First-principles data

At the rev-vdW-DF2 level, (CH3)3CNH2 on the (110) surface of molybdenum precovered with 3.6 N(CH3)2 species per nm² (periodic surface cell of 1.12 square nanometres) (remark: the layer rearranges into a higher form than its reference, and a lower one may exist) shows a shortest bond from adsorbate N to surface Mo of 2.38 Å, a longest C-C bond length within the adsorbate of 1.53 Å and a C-N bond length within the adsorbate of 1.50 Å.